At the PBEsol level, the Sb(Al) defect in Cr3Si-type triniobium aluminide (1 of 8 replaced) shows a N(E) within ~0.4 eV of EF of 1.221 states/eV per atom.
At the SG4 level, a free-standing 2D crystal of CaOBr shows a valence band maximum below the vacuum level of 7.19 eV.